Calculated properties

Compound	Symmetry	Functional	Result
orthorhombic C₄Hf₃U(010) surface	No. 65	r²SCAN	surface energy 1.8 J/m2
Tl2ZrSnS4	C2/c	r2SCAN+rVV10	binding energy of a hydrogen-like donor 3.2 meV; orbital radius of a hydrogen-like donor 54.7 Å; static permittivity that screens a point charge 41.6